DFT results

formula	theory	remark	distance to the nearest Mo atom (at its lowest site) [Å]	height above the clean surface's outermost atom (at its lowest site) [Å]	Bader charge (at its lowest site) [e]	magnitude of its Hirshfeld spin moment (at its lowest site) [μB]
Mg adatom on Mo(211)	r2SCAN+rVV10	the slab's magnetism may be an artefact	2.81	1.55	1.17	0.02